Simulation summary

A Zn atom (bonded to 4 O at 2.03 to 2.11 Å) in non-crystalline In–Ga–Zn oxide with [In]:[Ga]:[Zn] = 3:2:1 (defect-free, melt-quenched sample 2) was studied in LAK on r2SCAN geometries (remark: such values missed their lab check; a learned potential made the glass), where its ⁶⁷Zn NMR quadrupolar coupling parameter C_Q equals 15.6 MHz.
Within PBEsol, a single Pt adatom on monolayer WSe2 (remark: the same calculation in r2SCAN+rVV10 missed its lab check on barriers) is found to have a ΔE_hop, easy direction of 0.628 eV.
Within transition-state theory on RPBE//r2SCAN+rVV10, the etch step (*Si)2(*SiCl)Si• + IF5(g) → (*Si)2(*SiCl)SiF + IF4(g) (the dangling bond taking F from IF5) on (2×1)-reconstructed Si(100) carrying one Cl on every dimer atom (A = 1.18 nm² per surface cell) (remark: r2SCAN+rVV10 missed its lab check on barriers; semilocal DFT tends to lower or remove radicals' barriers) is found to have a lg(r/s⁻¹) per free surface site at 25 °C, starting from the gas at a pressure of 1 Torr of -1.6, a lg(r/s⁻¹) per free surface site at 250 °C, starting from the gas at a pressure of 1 Torr of 0.1 and a lg(r/s⁻¹) per free surface site at 600 °C, starting from the gas at a pressure of 1 Torr of 1.2.
Within ωB97M-V/SMD//B3LYP-D4 with no outer waters, the aqueous conversion of [Cu(NO2)(H2O)5]⁺ (octahedral, doublet, ligand bound by 1 N) to [Cu(NO2)(H2O)4]⁺ (square pyramidal, doublet, ligand bound by 1 N) (balanced by liquid water; ligand, in any protonation state: nitrite) (remark: not checked against measurements) is found to have a ΔG° at 25 °C of 0.2 kJ mol⁻¹.
gaseous V(O)H (name: hydridooxovanadium) was studied in ωB97X-D3(BJ), where its harmonic frequency 1 of 3 (lowest to highest) equals 366 cm^-1, its harmonic frequency 2 of 3 (lowest to highest) equals 1115 cm^-1 and its harmonic frequency 3 of 3 (lowest to highest) equals 1644 cm^-1.
Within ωB97X-D3(BJ), gaseous ZrCl3(acac)⁺ (doublet, cation of: (acetylacetonato)trichlorozirconium) is found to have an energy of zero-point vibrations of 3.136 eV.
the gas-phase dissociative ionization e⁻ + guan → CH3CHNC(N(CH3)2)NCH(CH3)2⁺ + CH3 + 2 e⁻ (parent molecule: the neutral radical of the N,N'-diisopropyl-2-dimethylamidoguanidinato ligand) was studied in ωB97M-V//ωB97X-D3(BJ) (remark: not checked against measurements), where its minimum energy thermochemically required for the reaction at 0 K equals 8.22 eV.
Within r2SCAN, Ge on C's site in TaC (Fm-3m) (remark: not checked against measurements) is found to have a dissolution energy of Ge with bulk Ge and diamond as reference states of 4.60 eV.
An O atom (bonded to 1 In and 3 Zn; 2.37 Å from the defect) at an O vacancy (charge +2; the missing O was bonded to 2 In and 2 Zn; nearest metals Zn at 1.8 Å, In at 2.3 Å, Zn at 2.9 Å, In at 2.9 Å and Zn at 3.2 Å) in non-crystalline In–Ga–Zn oxide with [In]:[Ga]:[Zn] = 2:1:2 was studied in LAK on r2SCAN geometries (remark: such values missed their lab check; a learned potential made the glass), where its ¹⁷O quadrupolar coupling constant C_Q equals -1.91 MHz.
The reaction O-MoOCl3* + H2O → O-MoCl3(OH)2* (addition across a double bond; following O-H* + MoOCl4 → O-MoOCl3* + HCl; the grafted Mo is bonded to one O of the surface) on α-cristobalite SiO2(101) with 4.9 single silanols per nm² (1.63 nm² cell) was studied in ωB97M-V//r2SCAN+rVV10 (remark: not checked against measurements), where its E_ads before reaction (negative = bound) equals -0.89 eV, its energy of reaction, from isolated reactants to product equals 0.57 eV and its energy of the product at the best site found, relative to the separated reactants equals 0.39 eV.
Within HSE06-D3(BJ)//r2SCAN+rVV10, SiH3Cl adsorbed on unpassivated, adsorbate-free p(2x2) Si0.5Ge0.5(100) with buckled surface dimers (slab cell with a surface area of 1.22 nm²) (remark: not checked against measurements; one random arrangement of the alloy) is found to have an adsorption energy for molecular (undissociated) adsorption, negative if favourable of -0.60 eV.
gaseous MoCp(allyl)⁻ (doublet, anion of: (allyl)(cyclopentadienyl)molybdenum) was studied in r2SCAN-D4//ωB97X-D3(BJ) (remark: a ground state's spin is unsure), where its ΔEel(doublet → quartet) equals 0.14 eV.
Within PBE0-D3(BJ)/SMD//B3LYP-D4, the aqueous cleavage of the Si-N bond of Si(OH)3-NH2 (a cluster model of silicon nitride) by F⁻ with NH4⁺ (3 further explicit waters, etchant at 1 mol/L, its parts already together, an alternative to the lowest path found, associative path) (remark: this method missed its lab check; ωB97M-V's Si-N barriers are far below those from measured etch rates) is found to have a Gibbs free energy barrier at 25 °C (largest rise from the reactants or any preceding minimum) of 41.0 kJ mol⁻¹.
rock salt AlN with B on 6.25% of the cation sites (stress-free, one quasi-random Al45B3N48 cell) was studied in LDA (remark: the same calculation in HSE06 missed its lab check), where its calculated bandgap energy (counting any defect levels) equals 3.28 eV.
Within LDA, polar Pca2₁ HfO2 with cation-site fractions of 6.25% Mg and 12.5% Ta (fully relaxed (zero stress), one Hf26Ta4Mg2O64 SQS realization, single ferroelectric domain, Voigt axes 1 ∥ long lattice vector and 3 ∥ P counted from fluorite) (remark: not checked against measurements) is found to have an elastic stiffness constant C44 of 90 GPa, an elastic stiffness constant C55 of 93 GPa and an elastic stiffness constant C66 of 134 GPa.
Within HSE06, near-interfacial O_i defect in an a-Al2O3/a-InGaZnO4 stack (z = 2.3 Å into a-InGaZnO4 (z = 0 at interface 1), nearest bonded atoms 2 O at q = +2, 2 Ga and 1 Zn at q = -2) (remark: one site in one model; the glass itself may hold the carrier; includes a wider rearrangement of the stack; the defect moves or rebonds away from this site; not converged with the cell's size; this method missed its lab check) is found to have a (0/-2) charge transition level above the VBM of amorphous InGaZnO4 of 1.72 eV, a (0/-2) charge transition level below the CBM of amorphous InGaZnO4 of 0.90 eV, a (0/-2) charge transition level above the VBM of amorphous Al2O3 of 1.31 eV and a (0/-2) charge transition level below the CBM of amorphous Al2O3 of 4.13 eV.